r²SCAN+rVV10 gives a free-standing (101)-oriented anatase TiO2 film (I41/amd, 4 cation layers thick) ((2×1) surface cell, 2 extra O in peroxide form per face per 39 Å²) (remark: not checked against measurements; these methods wrongly put other TiO2 phases below rutile) an energy with respect to bulk rutile (P42/mnm) and gas-phase O2 at 0 K of 409.5 meV per cation and an energy of the parent bulk crystal relative to bulk rutile (P42/mnm) of -4.3 meV per cation.